Simulation summary

crystal & symmetry & case & functional & result \\
\hline
(010)-oriented La$_3$Pd$_3$Ge surface & Imm2 & 10.8 Å slab & HSE06 hybrid DFT & electronic DOS in a window of about ±0.2 eV centered on the Fermi energy 0.504 states/eV per atom \\
Y$_4$SeS$_2$ & R-3m & - & DFT (PBEsol) & bulk modulus K 78 GPa \\
SrGaSi & I4$_1$md & neutral $\mathrm{C_{i}}$ defect, 30-site supercell, all Δμ = 0 relative to the elemental phases & DFT (PBEsol) & formation energy 2.06 eV \\
(010)-oriented La$_2$PdGe$_2$ surface & C2/m & 4.4 Å slab & r2SCAN meta-GGA & surface energy 1.12 J/m² \\